DFT results

[DFT (r2SCAN)] rhombohedral indium gallium arsenide InGaAs2 [R3], neutral vacant indium site (site 2 of 2), 32 atoms per supercell: average outward movement of the atoms coordinating the defect site = -0.294 Å, largest host-atom relaxation distance = 0.797 Å
[r2SCAN+SOC] trigonal C2 N2 Nb3 Ta5 [P3m1], neutral vacant carbon site (site 2 of 2), 48 atoms per supercell: DOS near EF (about ±0.4 eV) = 0.409 states/eV per atom
[PET-OMat-S (machine-learned potential)] Co5Ga4Al [P4/mmm]: atomic volume = 12 Å^3/atom
[r2SCAN+rVV10] tetragonal intermetallic V3Fe2 [P4/mmm], (101)-oriented surface, 11.2 Å thick layer (remark: doubtful): computed VBM–CBM gap = 0.0 eV
[DFT (r2SCAN)] MgCuP [F-43m], (110) surface, 6.1 Å film: ionization potential = 3.9 eV
[r2SCAN+rVV10] orthorhombic yttrium manganese aluminum sulfide YMnAlS4 [Imma], substitutional tin impurity at the aluminum site, site fraction 1/4 (remark: not the ground state; doubtful: the moment doesn't fit the electron count, so bands are partly filled on this k-mesh): computed E_LUMO − E_HOMO = 0.000 eV
[DFT (r2SCAN)] orthorhombic O1 Si1 Ti3 [Cmcm], substitutional nitrogen impurity at the oxygen site, site fraction 1/6: length of lattice vector a = 3.152 Å, unit-cell parameter b = 10.33 Å, c = 7.962 Å, ⟨dNN⟩ (dopant site, 6-fold coordination) = 2.095 Å, relative variation of the volume per atom = 0.059 %
[DFT-PBEsol] orthorhombic intermetallic LaCe5CoSn2 [Amm2]: DOS near EF (about ±0.4 eV) = 3.540 states/eV per atom, spin polarisation of the electronic states near the Fermi level = 9.12 %, largest single-site spin moment (m_max) = 0.310 Bohr magnetons
[DFT (r2SCAN)] rhombohedral intermetallic ScZr2Rh4Zn [R-3m]: length of lattice vector a = 4.510 Å, c = 22.16 Å, calculated density = 8.987 g/cm^3, nearest-neighbor distance averaged over all atoms = 2.726 Å, closest atom–atom distance = 2.697 Å
[hybrid DFT (HSE06)] hexagonal intermetallic AgIn3 [P-6m2], (11-20)-oriented surface, 4.8 Å thick layer (remark: doubtful: it includes the strain energy of another functional's geometry): surface energy σ = 0.5 J/m²
[DFT (LDA)] monoclinic calcium thallium bromide CaTl2Br4 [C2/m], (100)-oriented surface, 12.2 Å thick layer: computed minimum direct band gap = 3.384 eV
[optB86b-vdW] rhombohedral cobalt silver palladium antimonide Co3AgPd2Sb6 [R-3] (remark: doubtful: it includes the strain energy of another functional's geometry): energy of mixing ΔE_mix (reference states: CoPdSb2 and CoAgSb2, both in space group P-3m1) = 6.790 meV/atom
[DFT (r2SCAN)] Al5P3AsSb [R3m]: harmonic mean of the directional hole effective masses = 0.294 m₀
[hybrid DFT (HSE06)] orthorhombic Al2 As3 B1 [Imm2], (010)-oriented surface, 22.8 Å thick layer: computed VBM–CBM gap = 1.3 eV
[BEEF-vdW] trigonal Hg3 Se2 Te1 [P31m] (remark: doubtful: it includes the strain energy of another functional's geometry): ΔHf = 0.0 eV per atom
[DFT (r2SCAN)] monoclinic As6 B1 Ga3 In6 P4 [C2]: harmonic mean of the directional hole effective masses = 0.124 m₀, energy of mixing ΔE_mix (reference states: In3Ga2P2As3 and In3B2P2As3, both in space group Imm2) = -1.871 meV/atom
[hybrid DFT (HSE06)] hexagonal zirconium tantalum silicide ZrTaSi [P-62m]: atomic volume = 18 Å^3/atom
[HISS] orthorhombic strontium oxide SrO2 [Cmcm], substitutional lanthanum impurity at the strontium site, site fraction 1/12: computed largest eigenvalue gap in the neighborhood of the Fermi level = 4.127 eV, computed E_LUMO − E_HOMO = 4.127 eV, total spin moment ms of the cell = 1 Bohr magnetons, largest single-site spin moment (m_max) = 0.508 Bohr magnetons
[r2SCAN+D3(BJ)+SOC] monoclinic Mo2 S3 Te1 [P2/m], nanosheet, N = 2 layers: ionization potential = 4.6 eV
[vdW-DF3-opt2] monoclinic hafnium molybdenum silicide Hf2Mo3Si4 [P21/c], (010)-oriented surface, 10.0 Å thick layer (remark: doubtful: it includes the strain energy of another functional's geometry): surface energy σ = 2.5 J/m²
[hybrid DFT (HSE06)] tetragonal zirconium cobalt silicide ZrCoSi [P4/nmm], (100)-oriented surface, 13.0 Å thick layer: vacuum work function = 3.8 eV
[rVV10] CdI2-type NiO2, substitutional palladium impurity at the nickel site, site fraction 1/18: ΔE_sub = 1.4 eV
[DFT-PBEsol] orthorhombic iron aluminum boride Fe3Al2B2 [Cmmm], (110)-oriented surface, 14.2 Å thick layer: net spin moment = 0.4 μB per atom
[AM05] Ti4BiN2S [P-6m2]: DOS near EF (about ±0.4 eV) = 0.536 states/eV per atom
[DFT (r2SCAN)] orthorhombic intermetallic Sr3In2Sn2 [Immm]: atomic volume = 34 Å^3/atom
[PET-MAD-S 1.6 (machine-learned potential)] tetragonal intermetallic RuRhCoAl3 [P4mm], substitutional gallium impurity at the aluminum site (next to 4 Rh and 4 Ru), site fraction 1/12: ΔE_sub = 0.8 eV
[DFT (r2SCAN)] Cu2InSi [P21/m], (001) surface, 12.5 Å film: nearest-neighbor distance averaged over all atoms = 2.460 Å, geometric slab thickness excluding atomic radii = 11.05 Å, closest atom–atom distance = 2.373 Å
[MS-B86bl] KAg3Te2 [C2/m], (110) surface, 13.0 Å film: ionization potential = 4.0 eV
[rVV10] orthorhombic manganese telluride MnTe2 [Cmcm]: DOS near EF (about ±0.4 eV) = 0.330 states/eV per atom, largest single-site spin moment (m_max) = 3.133 Bohr magnetons [measured: MnTe2 (pyrite, Pa-3): ordered moment 5 μB (for Mn)]
[DFT (r2SCAN)] trigonal Al4 As3 Ga2 N3 [P3m1], neutral arsenic on the nitrogen site (next to 4 Al), 36-atom supercell, elemental reference states: E_form = 0.9 eV
[r2SCAN+SOC] tetragonal intermetallic Y2Pd2Al [P4/mbm], (101)-oriented surface, 11.7 Å thick layer: DOS near EF (about ±0.2 eV) = 0.614 states/eV per atom
[hybrid DFT (HSE06)] triclinic Ba2 Hg1 P1 Sb1 [P-1], neutral vacant mercury site, 30 atoms per supercell: computed largest eigenvalue gap in the neighborhood of the Fermi level = 0.970 eV, computed E_LUMO − E_HOMO = 0.970 eV